Simulation summary

crystal	space group	system	method	result
B2S2Se	#11	-	r2SCAN+rVV10	cohesion energy 4.63 eV atom⁻¹
Be6N9Nb2V	#1	-	r²SCAN	cohesion energy 5.73 eV atom⁻¹
ZrTa7WS	P4/nmm	no spin	GGA-PBE	cohesion energy 7.75 eV atom⁻¹; electronic density of states at the Fermi level N(EF) 1.00 per eV per atom
CsCl-type IrLu	-	-	GGA-PBE	cohesion energy 6.64 eV atom⁻¹